Simulation summary

Task: estimate the r²SCAN result for the point defect Al_Ge (site 5 of 5) in Ge5Si (#2) (substitution level 1/20).
Answer: substitution energy E_sub 0.4 eV

Q: What does MACE-MPA-0 (machine-learned potential) give for Ge substituting for Ga (site 3 of 4) in CdGa5Al5O16 (Cm) (1 in 5)?
A: The substitution energy E_sub is 1.7 eV.